adsorbate-free Al(111), O atom (in C5H7CuO2; bonded to C, and to Al of the surface) of the adsorbed product of the step Cu(acac)2 → Cu(acac)* + acac*, 0.91 nm⁻² coverage | r²SCAN ΔSCF on r²SCAN+rVV10 geometries (remark: its lab check passed, but had no case like this; the product may have lower forms) | BE(O 1s) relative to the Fermi edge with single-line experimental calibration: 532.03 eV
a-Al<sub>2</sub>O<sub>3</sub> on a-In<sub>3</sub>GaZn<sub>2</sub>O<sub>8</sub>, added N atom (bonded to 1 H at 1.03 Å and 3 O at 1.34 to 1.39 Å; 0.9 Å into the amorphous In3GaZn2O8 from the interface) at an O vacancy with added NH (charge +6; 0.6 Å into the amorphous In3GaZn2O8 from the interface) in a stack | r²SCAN ΔSCF on HSE06 geometries (remark: atoms' shifts narrowly missed their lab check; one small model of the interface; includes a wider rearrangement of the stack; an unsure alignment; atoms move off their sites; the passivant doesn't stay bonded at the defect) | N 1s peak position (binding energy, amorphous In<sub>3</sub>GaZn<sub>2</sub>O<sub>8</sub> VBM at zero, calibrated to one experimental peak): 406.13 eV